CrO<sub>7</sub>Rb<sub>2</sub>V<sub>2</sub> in P-42<sub>1</sub>m
functional: PBE+U
magnetization M: 0.33 μB/atom

AlCr<sub>4</sub>S<sub>8</sub> in F-43m, using the Mo<sub>4</sub>AlS<sub>8</sub> cell parameters
functional: BLYP
magnetization M: 0.78 μB/atom

CdCrF<sub>6</sub>Rb in Imma
functional: PBE+U
magnetization M: 0.00 μB/atom

B<sub>4</sub>LaMn<sub>3</sub>O<sub>12</sub> in R32
functional: PBE+U
magnetization M: 0.60 μB/atom

Ba<sub>2</sub>NbO<sub>6</sub>Ru in P4/mmm, under biaxial strain of +0.8% in the (110) plane
functional: PBE
magnetization M: 0.13 μB/atom

NiPt<sub>2</sub> in Fm-3m
functional: PBEsol
magnetization M: 0.54 μB/atom

AsClV, sheet
functional: PBEsol
magnetization M: 0.31 μB/atom

face-centered cubic Co
functional: RPBE
magnetization M: 1.64 μB/atom
experiment: saturation moment per atom 1.751 μB (β)